Q: What does RPA@r2SCAN give for LaCuSO (R3m, No. 160) (remark: doubtful: it includes the strain energy of another functional's geometry)?
A: The energy of mixing ΔE_mix (reference states: LaCuO₂ and LaCuS₂, both in space group R-3m) is 39.19 meV/atom.